hybrid DFT (HSE06) gives Ti2N2O (P-3m1) an E_f of -1.83 eV atom⁻¹. DFT-LDA predicts that rock-salt HgSe (Fm-3m) has an E_f of -0.12 eV atom⁻¹. As measured, HgSe (F-43m) has a formation enthalpy of -43.3 kJ/mol, or -0.224 eV/atom. DFT-LDA predicts that CGe₅PbSi₄Sn (R3) (remark: doubtful: it includes the strain energy of another functional's geometry) has an E_f of 0.30 eV atom⁻¹. DFT (PBEsol) gives tungsten oxide (WO₃) (P2₁/c) an E_f of -2.19 eV atom⁻¹. As measured, WO3 (yellow, P21/c) has a formation enthalpy of -840 kJ/mol (298 K). DFT-LDA predicts that PbSn2Se2Te (P3m1) has an E_f of -0.40 eV atom⁻¹. WC gives BaLi2O2 (I41/amd) an E_f of -2.09 eV atom⁻¹. rVV10 predicts that zirconium platinum sulfide (ZrPtS₄) (P1̄) has an E_f of -1.03 eV atom⁻¹. revTPSS gives AuCuO₂Sb₂Se₂ (P4̄m2) (remark: doubtful: it includes the strain energy of another functional's geometry) an E_f of -0.55 eV atom⁻¹.